RbP5 in No. 26
functional: r²SCAN + SOC
bandgap (r2SCAN, SOC included): 1.56 eV